DFT results

CaLaPdAu [Amm2] by TPSS → electronic density of states near the Fermi level (within about 0.2 eV) 0.649 states/eV per atom, Fermi velocity averaged over the Fermi surface 4.356 10⁵ m/s